DFT results

compound; symmetry; functional; remark; result; observed
Ta5Nb3N6; C2/m; PBEsol; doubtful: the k-mesh, or the interpolation on it, may be too coarse; "a-axis length 6.142 Å; b-axis lattice constant 8.586 Å; lattice constant c 6.168 Å"; -
trititanium aluminide; I4/mmm, No. 139; r2SCAN; -; "a-axis length 3.959 Å; lattice constant c 8.491 Å"; -
MoW2TaAs6; Cm, No. 8; r2SCAN; -; "a-axis length 13.32 Å; b-axis lattice constant 3.341 Å; lattice constant c 9.639 Å"; -
molybdenum mononitride; Cmcm, No. 63; r2SCAN; -; "a-axis length 2.848 Å; b-axis lattice constant 4.927 Å; lattice constant c 11.39 Å; density 9.140 g cm⁻³; average nearest-neighbor distance 2.155 Å; average distance from Mo to its 6 nearest neighbors 2.175 Å"; MoN (hexagonal): density 9.18 g/cm³ (theoretical (full) density)